Br1 C4 I1 K2 N4 (C2/m, #12) by DFT (LDA) (remark: doubtful: it includes the strain energy of another functional's geometry) -> energy of mixing from KC2N2I and KC2N2Br in the C2/m structure 1.056 meV/atom